Simulation summary

Calculations on a Si DB with three O nearest neighbours near the interface of SiO2/4H-SiC, polar faces (4.6 Å into the amorphous SiO2 from interface 1, the Si face, (0001), of 4H-SiC against SiO2, total charge 0, reaction: Si-H + HCl → Si-Cl + H2) with HISS (remark: one path at one site in one model; an end point may not be fully relaxed; not checked against measurements) yield an initial-state energy relative to the isolated neutral passivated site and gas-phase HCl of 0.31 eV, an energy of the transition state with respect to a lone neutral passivated site and a free HCl molecule of 2.13 eV and a ΔE of reaction, isolated reactants to isolated products of -0.42 eV. Calculations on a Si dangling bond (backed by two Si and one Ge, a centre of the Pb family) near the interface of SiO2 layer on Si0.75Ge0.25(001) strained to match silicon in-plane (0.9 Å into the Si0.75Ge0.25 from interface 1, total charge 0, reaction: Si-H + HCl → Si-Cl + H2) with RPBE (remark: one path at one site in one model; not checked against measurements) yield an initial-state energy relative to the isolated neutral passivated site and gas-phase HCl of 1.30 eV, an energy of the transition state with respect to a lone neutral passivated site and a free HCl molecule of 2.11 eV, a product-state energy referenced to the isolated neutral passivated defect and gaseous HCl of 0.46 eV and a ΔE of reaction, isolated reactants to isolated products of -0.16 eV.